First-principles data

amorphous SiLaAlON (25 at.% Si, 10.5 at.% La, 1.9 at.% Al, 50.7 at.% O and 11.9 at.% N)
functional: r2SCAN+rVV10
remark: a learned potential made the glass
harmonic heat capacity (500 K): 0.642 J/(g K)
harmonic heat capacity (600 K): 0.678 J/(g K)

amorphous SiN0.786 (ρ = 2.608 g/cm³)
functional: r2SCAN+rVV10
remark: a learned potential made the glass
Young's modulus: 177.277 GPa
mean bond length: 1.912 Å
formation energy: -0.693 eV/atom
pressure: -3.750 GPa

amorphous silicon lanthanum titanium aluminum oxide (La/(Si+La+Ti+Al) = 0.21, Ti/(Si+La+Ti+Al) = 0.19, Al/(Si+La+Ti+Al) = 0.1)
functional: r2SCAN+rVV10
remark: a learned potential made the glass
harmonic heat capacity (100 K): 0.221 J/(g K)
harmonic heat capacity (150 K): 0.334 J/(g K)
harmonic heat capacity (200 K): 0.425 J/(g K)
harmonic heat capacity (250 K): 0.498 J/(g K)
harmonic heat capacity (300 K): 0.557 J/(g K)
harmonic heat capacity (400 K): 0.642 J/(g K)

amorphous ITO (In:Sn = 57:43)
functional: r²SCAN
remark: a learned potential made the glass
static dielectric constant: 15.850

amorphous hafnium aluminum silicon titanium oxide (Al/(Hf+Al+Si+Ti) = 0.31, Si/(Hf+Al+Si+Ti) = 0.06, Ti/(Hf+Al+Si+Ti) = 0.06)
functional: r2SCAN+rVV10
remark: a learned potential made the glass
harmonic heat capacity (100 K): 0.132 J/(g K)
harmonic heat capacity (150 K): 0.206 J/(g K)
harmonic heat capacity (200 K): 0.267 J/(g K)
harmonic heat capacity (250 K): 0.315 J/(g K)
harmonic heat capacity (300 K): 0.351 J/(g K)
harmonic heat capacity (400 K): 0.399 J/(g K)

amorphous Sc2O3, N in an interstitial position (N_i), site-averaged, EF − E_VBM = 0, N2 molecules as the reservoir
functional: r²SCAN
remark: the same calculation in HSE06 failed its lab check; a learned potential made the glass
formation energy (charge +1): 1.74 eV
formation energy (charge 0): 3.39 eV
formation energy (charge -1): 5.26 eV
formation energy (charge -2): 7.69 eV
formation energy (charge -3): 9.63 eV

amorphous silicon magnesium oxide (Mg/(Si+Mg) = 0.32)
functional: r2SCAN+rVV10
remark: a learned potential made the glass
density: 2.529 g/cm³
Young's modulus: 75.429 GPa
mean coordination of the cations: 4.164
mean bond length: 1.757 Å
formation energy: -2.963 eV/atom

amorphous Te-Ge-Si (26 at.% Ge and 7 at.% Si, balance Te)
functional: r2SCAN with HSE06's shift
remark: a learned potential made the glass; this method failed a lab check: Tauc gap, between like materials
calculated Tauc gap: 0.621 eV